Calculated properties

Calculations on aluminum arsenate [Cmmm] with vdW-DF-cx yield a hole mass (harmonic mean over directions) of 1.236 m_e.
With LDA, we obtain for SrMg2P2O8 [R-3] a hole mass (harmonic mean over directions) of 2.269 m_e.
With r2SCAN, we obtain for Ca3BiBrCl2 [P4/mmm] a hole mass (harmonic mean over directions) of 0.360 m_e.
Calculations on NaBaCaAgBr6 [R3] with TASK (remark: doubtful) yield a hole mass (harmonic mean over directions) of 3.433 m_e.
Calculations on Cd2AlBiO6 [R3] with PBEsol (remark: doubtful) yield a hole mass (harmonic mean over directions) of 2.513 m_e.
Calculations on Sn2PtS3Se3 [P3m1] with r2SCAN+rVV10 yield a hole mass (harmonic mean over directions) of 1.188 m_e.
Calculations on magnesium niobate [C2/m] with PBEsol (remark: doubtful) yield a hole mass (harmonic mean over directions) of 2.563 m_e.
With mBJ, we obtain for Pb2Zn2Se3Te [Pm] a hole mass (harmonic mean over directions) of 0.799 m_e.
Calculations on CsYSeTe [R3m] with LDA yield a hole mass (harmonic mean over directions) of 0.373 m_e.
Calculations on SnHfF6 [Fm-3m] with r2SCAN yield a hole mass (harmonic mean over directions) of 0.732 m_e.
Calculations on Na2MgSiTe4 [I-4] with rMGGAC yield a hole mass (harmonic mean over directions) of 0.625 m_e.
Calculations on InGaAlAs3 [Imm2] with LMBJ yield a hole mass (harmonic mean over directions) of 0.209 m_e.